DFT results

In2Ni3Sn3 [#166] by r2SCAN -> volume 19.0 Å³ per atom
Co2RuTa [#139], under biaxial strain of +1.6% in the (001) plane by PET-OMat-S (machine-learned potential) -> volume 13.2 Å³ per atom
AsCl3 [R-3] by HSE06+D3 -> volume 34.4 Å³ per atom
AlBaCoZn [#160], under biaxial strain of +4.5% in the (11-20) plane by PBEsol -> volume 23.4 Å³ per atom